compound & space group & case & functional & E_vac − E_CBM [eV] \\
\hline
Pb3S2Te & #15 & (0 1 0)-oriented surface, 19.5 Å film & LAK & 4.0 \\